Compound  Space group  Method  Density [g cm⁻³]  Energy relative to competing phases [meV/atom]  Atomisation energy per atom [eV per atom]  observed
Sr3Ga3N5  P-1, No. 2  r²SCAN  5.34  -2  4.21  density = 5.322 g/cm³ (triclinic, X-ray density)